PET-OMat-S (machine-learned potential) run on NiPtAl in I4mm finished: polycrystalline shear modulus in the Voigt-Reuss-Hill approximation = 62.86 GPa, modulus of elasticity (Hill average) = 169.1 GPa, C11 = 241.9 GPa, C12 = 151.4 GPa, C13 = 163.1 GPa, C33 = 203.3 GPa
MACE-MPA-0 (machine-learned potential) run on Ta2RuAl5 in P4/mmm finished: polycrystalline shear modulus in the Voigt-Reuss-Hill approximation = 59.11 GPa, modulus of elasticity (Hill average) = 159.2 GPa, C11 = 219.3 GPa, C12 = 192.1 GPa, C13 = 113.5 GPa, C33 = 278.0 GPa